[DFT (r2SCAN)] Ti2SiAsTe2, ultrathin sheet: density of states within about 0.4 eV of the Fermi energy = 0.326 states/eV per atom
[DFT-PBEsol] NbSn3S8, neutral Sn vacancy (site 2 of 2) in a sheet, 36-atom cell: density of states within about 0.4 eV of the Fermi energy = 0.285 states/eV per atom
[DFT (r2SCAN)] TiAgAl3 [R3m, #160]: density of states within about 0.4 eV of the Fermi energy = 0.529 states/eV per atom
[hybrid DFT (HSE06)] TiMnRuSi [F-43m], Zn substituting for Si, 1 in 8: density of states within about 0.4 eV of the Fermi energy = 0.225 states/eV per atom, spin polarisation of the electronic states near the Fermi level = -54.88 %, total spin moment per cell = 9.992 μB, largest on-site spin moment = 3.413 μB
[r²SCAN+SOC] Hf10MoGe5 [Pm, #6], middle pair: density of states within about 0.4 eV of the Fermi energy = 0.627 states/eV per atom
[MS-B86bl] Pt4S3Se3Te2 [P1], As substituting for Te (site 1 of 2), 1 in 4: density of states within about 0.4 eV of the Fermi energy = 0.286 states/eV per atom
[hybrid DFT (HSE06)] ZrNb2WN4 [P3m1], Hf substituting for Nb (site 1 of 2), 1 in 8: density of states within about 0.4 eV of the Fermi energy = 0.254 states/eV per atom
[r²SCAN+SOC] PdAu4Ag4 [I4/mmm, #139]: density of states within about 0.4 eV of the Fermi energy = 0.238 states/eV per atom
[HSE03] Pt5SSe9 [P3m1, #156], neutral Se vacancy (site 2 of 9), 60-atom cell: density of states within about 0.4 eV of the Fermi energy = 0.174 states/eV per atom
[DFT (r2SCAN)] FeNiB [Pnma, #62], Ga atom occupying a B lattice site, 25% Ga: density of states within about 0.4 eV of the Fermi energy = 0.476 states/eV per atom, spin polarisation of the electronic states near the Fermi level = -53.68 %, total spin moment per cell = 10.82 μB, largest on-site spin moment = 2.752 μB
[DFT (r2SCAN)] Ti4C3Sb [P6_3/mmc, #194]: density of states within about 0.4 eV of the Fermi energy = 0.397 states/eV per atom
[HSE12] Cr3Si-type triniobium aluminide, W atom occupying an Al lattice site, 1 in 8: density of states within about 0.4 eV of the Fermi energy = 0.810 states/eV per atom
[DFT (r2SCAN)] AgInSe2 (silver indium selenide) [R-3m, #166]: density of states within about 0.4 eV of the Fermi energy = 0.304 states/eV per atom
[hybrid DFT (HSE06)] Au2Sn3 [P6_3/mmc, #194], neutral Au vacancy, 40-atom cell: density of states within about 0.4 eV of the Fermi energy = 0.365 states/eV per atom
[HISS] NbMo3SSe7 [P3m1, #156], Cl atom occupying a S lattice site, 1 in 4: density of states within about 0.4 eV of the Fermi energy = 0.189 states/eV per atom
[r²SCAN+SOC] NbS (niobium monosulfide) [P3m1, #156], Re atom occupying a Nb lattice site, 1 in 18: density of states within about 0.4 eV of the Fermi energy = 0.573 states/eV per atom
[WC] Au4In3Sb [Pmm2]: density of states within about 0.4 eV of the Fermi energy = 0.357 states/eV per atom
[DFT (r2SCAN)] L12 Pt3Ag [Pm-3m, #221], Re atom occupying a Pt lattice site, 1 in 24: density of states within about 0.4 eV of the Fermi energy = 0.788 states/eV per atom
[DFT (r2SCAN)] La3PSe2 [C2/m], neutral Se-on-P antisite, 36-atom cell: density of states within about 0.4 eV of the Fermi energy = 0.479 states/eV per atom
[DFT (r2SCAN)] Zr3NbCu2 [P4/mmm, #123], Sc atom occupying a Nb lattice site, 1 in 4: density of states within about 0.4 eV of the Fermi energy = 1.038 states/eV per atom
[DFT-PBEsol] Pt2CuAl [P4/mmm, #123], Si atom occupying an Al lattice site, 12.5% Si (remark: doubtful: the k-mesh, or the interpolation on it, may be too coarse): density of states within about 0.4 eV of the Fermi energy = 0.210 states/eV per atom
[DFT (r2SCAN)] LaAl [Cmcm, #63]: density of states within about 0.4 eV of the Fermi energy = 0.600 states/eV per atom, isotropic shear modulus μ (Hill approximation) = 35.62 GPa, polycrystalline Young's modulus (Hill) = 87.70 GPa, Poisson's ratio ν_H in the Hill approximation = 0.231, polycrystalline P-wave velocity = 4.432 km/s, aggregate shear-wave velocity V_S = 2.621 km/s
[DFT (r2SCAN)] L12 TaRh3, Sr atom occupying a Ta lattice site, 1 in 8: density of states within about 0.4 eV of the Fermi energy = 0.636 states/eV per atom
[DFT (r2SCAN)] NbVC [C2/m, #12], neutral Nb on the vanadium site, 36-atom cell: density of states within about 0.4 eV of the Fermi energy = 0.514 states/eV per atom